DFT results

Ca4MgAu (space group C2/c) by r2SCAN → Ca 3d contribution to N(E<sub>F</sub>) in states per eV per Ca atom 0.68, Au 5d contribution to N(E<sub>F</sub>) in states per eV per Au atom 0.038
Sc<sub>6</sub>Ag<sub>5</sub>Zn (space group Immm) by r2SCAN → Sc 3d contribution to N(E<sub>F</sub>) in states per eV per Sc atom 0.89, Ag 4d contribution to N(E<sub>F</sub>) in states per eV per Ag atom 0.063, Zn 3d contribution to N(E<sub>F</sub>) in states per eV per Zn atom 0.012
La<sub>6</sub>NiPt<sub>2</sub> (space group P2<sub>1</sub>/c) by r2SCAN → La 5d contribution to N(E<sub>F</sub>) in states per eV per La atom 1.02, La 4f contribution to N(E<sub>F</sub>) in states per eV per La atom 0.097, Ni 3d contribution to N(E<sub>F</sub>) in states per eV per Ni atom 0.23, Pt 5d contribution to N(E<sub>F</sub>) in states per eV per Pt atom 0.10
MgRhCuGa (space group F-43m) by r2SCAN → Rh 4d contribution to N(E<sub>F</sub>) in states per eV per Rh atom 0.69, Cu 3d contribution to N(E<sub>F</sub>) in states per eV per Cu atom 0.12, Ga 4s contribution to N(E<sub>F</sub>) in states per eV per Ga atom 0.068, Ga 4p contribution to N(E<sub>F</sub>) in states per eV per Ga atom 0.50
Sr<sub>3</sub>Pd<sub>7</sub>Cu<sub>2</sub> (space group R-3m) by r2SCAN → Sr 4d contribution to N(E<sub>F</sub>) in states per eV per Sr atom 0.16, Pd 4d contribution to N(E<sub>F</sub>) in states per eV per Pd atom 0.31, Cu 3d contribution to N(E<sub>F</sub>) in states per eV per Cu atom 0.075
Sr<sub>6</sub>Sn<sub>2</sub>NSe (space group Fm-3m) by r2SCAN+rVV10 → Sr 4d contribution to N(E<sub>F</sub>) in states per eV per Sr atom 0.39, Sn 5s contribution to N(E<sub>F</sub>) in states per eV per Sn atom 0.006, Sn 5p contribution to N(E<sub>F</sub>) in states per eV per Sn atom 1.77, N 2p contribution to N(E<sub>F</sub>) in states per eV per N atom 0.040, Se 4p contribution to N(E<sub>F</sub>) in states per eV per Se atom 0.041
MoNiPt<sub>2</sub> (space group I4/mmm) by r2SCAN → Mo 4d contribution to N(E<sub>F</sub>) in states per eV per Mo atom 1.32, Ni 3d contribution to N(E<sub>F</sub>) in states per eV per Ni atom 0.60, Pt 5d contribution to N(E<sub>F</sub>) in states per eV per Pt atom 0.32
Zr<sub>2</sub>CuAl<sub>8</sub> (space group P4/mmm) by r2SCAN → Zr 4d contribution to N(E<sub>F</sub>) in states per eV per Zr atom 0.72, Cu 3d contribution to N(E<sub>F</sub>) in states per eV per Cu atom 0.11, Al 3p contribution to N(E<sub>F</sub>) in states per eV per Al atom 0.20
Ti<sub>3</sub>MoIr (space group Cmcm) by r2SCAN → Ti 3d contribution to N(E<sub>F</sub>) in states per eV per Ti atom 0.34, Mo 4d contribution to N(E<sub>F</sub>) in states per eV per Mo atom 0.22, Ir 5d contribution to N(E<sub>F</sub>) in states per eV per Ir atom 0.094
BaNiCuP<sub>2</sub> (space group I-4m2) by r2SCAN → Ba 5d contribution to N(E<sub>F</sub>) in states per eV per Ba atom 0.43, Ni 3d contribution to N(E<sub>F</sub>) in states per eV per Ni atom 0.81, Cu 3d contribution to N(E<sub>F</sub>) in states per eV per Cu atom 0.23, P 3p contribution to N(E<sub>F</sub>) in states per eV per P atom 0.61
CuSe<sub>2</sub> (space group C2/m) by r2SCAN → Cu 3d contribution to N(E<sub>F</sub>) in states per eV per Cu atom 0.37, Se 4p contribution to N(E<sub>F</sub>) in states per eV per Se atom 0.51
Ni<sub>3</sub>TeO<sub>8</sub> (space group P2) by r2SCAN+U → Ni 3d contribution to N(E<sub>F</sub>) in states per eV per Ni atom 0.035, Te 5s contribution to N(E<sub>F</sub>) in states per eV per Te atom 0.00, Te 5p contribution to N(E<sub>F</sub>) in states per eV per Te atom 0.002, O 2p contribution to N(E<sub>F</sub>) in states per eV per O atom 0.030